crystal	symmetry	functional	remark	highest phonon wavenumber at q = 0 (without LO–TO splitting) [cm⁻¹]
Ni2La3Ge2	No. 71	DFT (PBEsol)	without LO-TO splitting	225
NiV8	No. 139	MACE-MPA-0 (machine-learned potential)	without LO-TO splitting	245
InHg2RbTe4	No. 23	DFT (PBEsol)	without LO-TO splitting	191
WMoSe2Te2	Cm	MACE-MPA-0+D3(BJ) (machine-learned potential)	without LO-TO splitting	268
BaAuSn	Imm2	PET-OMat-S (machine-learned potential)	without LO-TO splitting	128
MgPb2SSe2	P3m1	PET-OMat-S (machine-learned potential)	without LO-TO splitting	230
strontium zinc oxide	No. 152	rigid-ion Morse (force field)	without LO-TO splitting	718
TiHfSi	No. 62	DFT (PBEsol)	without LO-TO splitting	396
InPt4	No. 87	PET-OMAD-S (machine-learned potential)	without LO-TO splitting	168
Ba2CdZnO2S2	P3m1	SevenNet-0+D3(BJ) (machine-learned potential)	without LO-TO splitting	533
Ti2Ni2AlBi	I-42d	DFT (PBEsol)	without LO-TO splitting	352
AlRuMnTi	No. 216	PET-OMat-S (machine-learned potential)	without LO-TO splitting	327
Hf4C2AsTe	No. 187	DFT (PBEsol)	without LO-TO splitting	550
K2RbI3	No. 164	DFT (PBEsol)	without LO-TO splitting	127
ordered Hf0.5Zr1.5Au	No. 99	DFT (PBEsol)	without LO-TO splitting	208
Cr2WV	No. 225	MACE-MPA-0 (machine-learned potential)	without LO-TO splitting	317